the reaction Al(N(CH3)2)(EtCp)* → Al(EtCp)* + N(CH3)2* on Al-terminated NiAl(100) | rev-vdW-DF2 | TS Al···N distance (bond cleavage) 3.02 Å | imaginary frequency of the transition state (magnitude, rigid slab) 169 cm⁻¹ | net Bader charge on the adsorbate in the activated complex -3.37 e | ZPE correction to Ea,fwd -0.05 eV
cubic AlIr (space group Pm-3m), Sn substituting for Al | PBEsol on r²SCAN geometries (remark: not checked against measurements) | defect formation energy of dissolved Sn, chemical potentials fixed by bulk Sn and bulk Al 3.13 eV